Calculated properties

HfMo2N3 (P-6m2), +1.5% biaxial strain parallel to (10-10) / DFT (PBE) / lattice constant c 17.43 Å / density 10.45 g/cm³ / mean distance to the nearest neighbour 2.223 Å / shortest distance from Mo to its first shell of neighbours 2.204 Å / longest distance from Mo to its first shell of neighbours 2.228 Å / strain normal to the (10-10) plane -0.962 %
GaP3Sb2 (Imm2) / DFT (PBEsol) (remark: doubtful) / lattice constant c 4.144 Å
In3ScAl2N6 (P31m), -2.4% uniaxial strain along [11-20] / DFT (PBE) / lattice constant c 5.518 Å / density 5.317 g/cm³ / mean distance to the nearest neighbour 1.994 Å / shortest distance from N to its first shell of neighbours 1.889 Å / longest distance from N to its first shell of neighbours 2.201 Å / mean transverse strain 0.736 %
InO3Sc (R3c), +0.75% biaxial strain parallel to (10-10) / DFT (PBEsol) / lattice constant c 14.54 Å / density 5.612 g/cm³ / mean distance to the nearest neighbour 2.078 Å / shortest distance from O to its first shell of neighbours 2.062 Å / longest distance from O to its first shell of neighbours 2.282 Å / strain normal to the (10-10) plane -0.689 %